DFT results

AlAs2In4P3 (Cm, no. 8), neutral P vacancy (V_{P}) (next to 1 Al and 3 In), 30-atom cell, from the pure elements / PET-OMat-S (machine-learned potential) / ΔE_f: 2.47 eV
Ti3Co3Ge2Si (P3) / r2SCAN meta-GGA / mean density of states in a window of roughly ±0.4 eV centred on E_F: 0.672 states/eV per atom
(11-20) CdPbSSe surface (R3m, no. 160), 10.6 Å film / DFT (PBE) / average nearest-neighbor distance ⟨d_NN⟩: 2.595 Å / film thickness measured between the outermost atomic centers: 8.649 Å / minimum distance between any two atoms: 2.446 Å
HfN3Zr2 (Pmmn, no. 59), substitutional Ti on the Hf site (Ti_{Hf}), 1 in 4 / DFT (PBE) / mean density of states in a window of roughly ±0.4 eV centred on E_F: 0.343 states/eV per atom
(100) Ag2CeSe4Y surface (C2/m, no. 12), 18.5 Å film / DFT (PBEsol) / magnetic moment: 0.12 μ_B/atom
Cr2Se2Te (R3m, no. 160), sheet, 3 layers / rev-vdW-DF2 / average nearest-neighbor distance ⟨d_NN⟩: 2.583 Å / geometric thickness (center to center of the outermost atoms): 24.27 Å / avg. interlayer spacing: 9.093 Å
CsO4Te (I4_1/amd, no. 141) / DFT (PBEsol) / mass per unit volume: 4.144 g/cc / average nearest-neighbor distance ⟨d_NN⟩: 2.035 Å / lattice parameter along the a axis: 5.925 Å / c-axis lattice parameter: 14.81 Å / avg. distance from Te to its 4 NNs: 1.838 Å
AlAs4Ga3In4P4 (P1, no. 1) / PET-OMat-S (machine-learned potential) / volume: 25.0 Å³ per atom
(11-20) MgS2SeZn2 surface (P3m1, no. 156), 7.9 Å film / PW91 (remark: doubtful: it includes the strain energy of another functional's geometry) / surface energy: 0.45 J m⁻²
Ag4CuPdSn2 (Pm, no. 6), substitutional Zn on the Pd site (Zn_{Pd}), 1 in 4 / DFT (PBEsol) (remark: doubtful) / substitutional energy: 0.77 eV
AsSSe2Tl3 (Cm, no. 8), neutral Se vacancy (V_{Se}), 28-atom cell, from the pure elements / PET-OMat-S (machine-learned potential) / ΔE_f: 1.31 eV
ordered W0.5Mo0.5S2, neutral antisite S on the Mo sublattice (S_{Mo}) in a sheet, 36-atom cell / DFT (PBE) / geometric thickness (center to center of the outermost atoms): 3.159 Å / average nearest-neighbor outward relaxation at the defect site: 0.067 Å / maximum host-atom displacement: 0.106 Å
I8MgPb3 (P2/m, no. 10) / PET-OMat-S+D3(BJ) (machine-learned potential) / volume: 39.7 Å³ per atom
Al5GaAs6 (P31m) / MS2 / volume: 23.0 Å³ per atom
HfPtGe2 (Pmn21), (100) surface, 5.7 Å film / DFT (PBEsol) / surface energy: 1.53 J m⁻²
(0001) α-Ti surface, 11.3 Å film / DFT (PBE) (remark: doubtful: it includes the strain energy of another functional's geometry) / surface energy: 2.00 J m⁻² [experiment: Ti (P63/mmc): mean surface energy 1.7 J/m²]